At the r²SCAN+rVV10 level, Sr2Cs2Te3(0001) surface [R-3m, No. 166] shows an ionisation energy I at the semilocal level of 1.46 eV and a semi-local DFT electron affinity (EA) of -0.58 eV.